{"formula": "free-standing (111) slab of polar orthorhombic (Pca21) HfO2 with 5 cation layers", "case": "polar axis [001], F-substituted surfaces, 1 O per 45 Å² on each face exchanged for 2 F apiece", "xc": "r2SCAN+rVV10", "remark": "not checked against measurements; the k-mesh can miss a band edge", "ionisation energy of the positively polarised face [eV]": 5.86, "ionization energy of the negative polar surface [eV]": 8.20, "electron affinity (positive polarization face) [eV]": 2.75, "electron affinity of the negative polar surface [eV]": 5.09, "calculated band-gap energy (counting any surface states) [eV]": 3.10}
{"formula": "vacuum-separated ZrO2 (110) slab containing 6 cation planes and constructed from the tetragonal structure (space group P42/nmc)", "case": "symmetry-constrained bare 2×1 slab, indexed to a 3.6 × 3.6 × 5.2 Å cell", "xc": "r2SCAN+rVV10", "remark": "not checked against measurements; keeps its phase only while its symmetry is held; the k-mesh can miss a band edge", "two-surface average ionization energy (IE) [eV]": 7.97, "electron affinity averaged over both surfaces [eV]": 4.03, "calculated band-gap energy (counting any surface states) [eV]": 3.94}
{"formula": "slab model of the monoclinic Hf0.5Zr0.5O2 (101) surface (P21/c, free-standing, 5 cation layers)", "case": "Hf/Zr/Hf/Zr plane sequence, bare faces", "xc": "HSE06 on r2SCAN+rVV10 geometries", "remark": "not checked against measurements; the k-mesh can miss a band edge", "IP (surface with the higher vacuum level) [eV]": 8.03, "ionization energy of the surface with the lower vacuum level [eV]": 7.29, "electron affinity of the surface with the higher vacuum level [eV]": 2.51, "EEA on the low-vacuum-level side of the slab [eV]": 1.76, "calculated band-gap energy (counting any surface states) [eV]": 5.52}
{"formula": "freestanding anatase-phase (I41/amd) TiO2 nanosheet with (001) faces and 6 cation layers", "case": "3 adsorbed NH3 per face in a 2×2 cell (57 Å²)", "xc": "r2SCAN+rVV10", "remark": "not checked against measurements; sensitive to the arrangement of H; the k-mesh can miss a band edge", "IP (surface with the higher vacuum level) [eV]": 5.31, "ionization energy of the surface with the lower vacuum level [eV]": 4.74, "electron affinity of the surface with the higher vacuum level [eV]": 2.97, "EEA on the low-vacuum-level side of the slab [eV]": 2.41, "calculated band-gap energy (counting any surface states) [eV]": 2.33}
{"formula": "freestanding (110)-oriented film of rocksalt AlN (Fm-3m, 10 cation layers thick)", "case": "clean surface", "xc": "one-shot HSE06 on r2SCAN+rVV10 orbitals and geometries", "remark": "this method missed its lab check; the k-mesh can miss a band edge", "average bulk-referenced IP of the two surfaces [eV]": 6.06}